First-principles data

DFT-LDA gives fluorite-type NiSi₂ (+2% [111] uniaxial strain, lateral dimensions fixed) a lowest zone-center optical phonon frequency (negative if imaginary) of 289.5 cm-1. GGA-PBEsol gives BaSrSnTiO₆ (Pmmm) (+0.5% strain applied along the [001] axis) an electron effective mass m* of 0.40 m_0.